Q: What does RPBE give for W substituting for Si at the (011) twin boundary in C54 TiSi2 (0.88 solute atoms per nm², with a the shortest axis and c the longest) (remark: not checked against measurements)?
A: The lowest segregation energy relative to the same kind of site in bulk TiSi2 (negative if bound) is -0.32 eV.